DFT results

| Compound | Space group | System | Theory | Volume in RPBE [Å³ per atom] | Formation energy in RPBE [eV per atom] |
|---|---|---|---|---|---|
| CaCu5 | P6/mmm | compare: elements | RPBE | 15.96 | -0.131 |
| TiP2 | Pnma | compare: mixture | RPBE | 14.55 | -0.776 |